| Formula | Case | Theory | Largest spin moment on one atom [μB] |
|---|---|---|---|
| CoCrS₂Br₂ | isolated sheet, +1% in-plane biaxial strain | DFT (PBEsol) | 2.622 |